First-principles data

Calculations on Ga_{i} diffusion in tantalum(III) nitride (TaN) (P-6m2) with RPBE on r²SCAN geometries (remark: not checked against measurements) yield a migration barrier (within the (001) plane) of 2.66 eV, a upper bound on the migration barrier (in all three dimensions) of 4.23 eV, a solution energy at the highest saddle (against bulk Ga) of 12.64 eV, an energy of the true interstitial above the lowest form, where it takes a host atom's site of 1.27 eV and a migration barrier as a true interstitial, never resting on a host atom's site of 1.55 eV.

With PBEsol on r²SCAN geometries, we obtain for Sb migration by the vacancy mechanism in RuTi (Pm-3m) (on Ru's site, paired with a vacancy of Ru) (remark: not checked against measurements; a structure wasn't relaxed in its final electronic state; an upper bound; activation energies built on it missed their lab check) a migration barrier (in all three dimensions) of 4.22 eV and a top of the highest hop in which the guest moves (above the lowest guest-vacancy pair) of 1.49 eV.

Calculations on vacancy-mediated chromium diffusion in zirconium(IV) carbide (ZrC) (Fm-3m) (replacing zirconium, with a zirconium-site vacancy as its partner) with optB86b-vdW on r²SCAN geometries (remark: not checked against measurements; a lower path may be missing; activation energies built on it missed their lab check) yield a migration barrier (in all three dimensions) of 5.25 eV and a top of the highest hop in which the guest moves (above the lowest guest-vacancy pair) of 4.95 eV.

Calculations on vacancy-mediated iron diffusion in vanadium(III) nitride (VN) (P-6m2) (replacing nitrogen, with a nitrogen-site vacancy as its partner) with optB86b-vdW on r²SCAN geometries (remark: not checked against measurements; an upper bound; activation energies built on it missed their lab check) yield a migration barrier (within the (001) plane) of 3.34 eV, a upper bound on the migration barrier (in all three dimensions) of 4.44 eV and a top of the highest hop in which the guest moves (above the lowest guest-vacancy pair) of 2.92 eV.

Calculations on diffusion of the pair of substitutional W and a vacancy on Ti sites in bulk C54 TiSi2 with PBEsol (remark: not checked against measurements) yield a migration barrier of 5.50 eV.

Calculations on vacancy-mediated vanadium diffusion in molybdenum monophosphide (MoP) (P-6m2) (replacing molybdenum, with a molybdenum-site vacancy as its partner) with optB86b-vdW on r²SCAN geometries (remark: not checked against measurements; activation energies built on it missed their lab check) yield a migration barrier (within the (001) plane) of 3.95 eV, a upper bound on the migration barrier (in all three dimensions) of 5.40 eV and a top of the highest hop in which the guest moves (above the lowest guest-vacancy pair) of 3.16 eV.

Calculations on diffusion of the interstitial H along the coincidence interface of RuAl(110) with Ti-terminated TiN(111) (lattices matched 13:21 by surface cells, in-plane rotation 11.3°, TiN lattice strained to fit by 1.7% and -1.2%) with r2SCAN (remark: this method missed its lab check; an idealized interface) yield a migration barrier (along [001]) of 0.72 eV, a migration barrier (along [1-10]) of 0.72 eV, a migration barrier in the easiest direction minus the bulk's of 0.53 eV and a migration barrier in the easiest direction minus the bulk's, plus the segregation energy of -0.10 eV.

Calculations on diffusion of the Ti vacancy along the Σ5 (210)[001] symmetric tilt grain boundary in rock-salt TiN with RPBE (remark: not checked against measurements) yield a migration barrier (along [001]) of 3.08 eV, a migration barrier (along [1-20]) of 2.99 eV, a migration barrier in the easiest direction minus the bulk's of -0.54 eV and a migration barrier in the easiest direction minus the bulk's, plus the segregation energy of -0.85 eV.

Calculations on Re_{i} diffusion in molybdenum hemicarbide (Mo2C) (Pbcn) (cell edges ordered a < c < b) with r2SCAN (remark: not checked against measurements) yield a migration barrier (along [001]) of 0.65 eV, a migration barrier (in all three dimensions) of 0.98 eV, a solution energy at the highest saddle (against bulk Re) of 6.75 eV, an energy of the true interstitial above the lowest form, where it takes a host atom's site of 0.14 eV and a migration barrier as a true interstitial, never resting on a host atom's site of 0.51 eV.

Calculations on vacancy-mediated bismuth diffusion in dinickel silicide (Ni2Si) (Pnma) (Bi_Ni + V_Ni start, lowest-energy pair with Bi on the Si site, axes b < a < c) with RPBE on r²SCAN geometries (remark: not checked against measurements; an upper bound; activation energies built on it missed their lab check) yield a migration barrier (along [010]) of 1.76 eV, a upper bound on the migration barrier (in all three dimensions) of 1.86 eV and a top of the highest hop in which the guest moves (above the lowest guest-vacancy pair) of 0.94 eV.

Calculations on vacancy-mediated hafnium diffusion in tantalum aluminum carbide Ta2AlC (P63/mmc) (from substitutional Hf on the Al sublattice plus an Al vacancy, the most stable pair having Hf on an Ta site) with RPBE on r²SCAN geometries (remark: not checked against measurements; activation energies built on it missed their lab check) yield a migration barrier (within the (001) plane) of 1.27 eV and a top of the highest hop in which the guest moves (above the lowest guest-vacancy pair) of 1.27 eV.

Calculations on vacancy-mediated calcium diffusion in tantalum diboride (TaB2) (P6/mmm) (replacing tantalum, with a tantalum-site vacancy as its partner) with optB86b-vdW on r²SCAN geometries (remark: not checked against measurements; activation energies built on it missed their lab check) yield a migration barrier (within the (001) plane) of 6.35 eV, a upper bound on the migration barrier (in all three dimensions) of 9.27 eV and a top of the highest hop in which the guest moves (above the lowest guest-vacancy pair) of 4.91 eV.